Calculated properties

compound  space group  method  remark  mean electronic relative permittivity
PbSi3C4  Amm2  DFT (PBEsol)  doubtful  8.887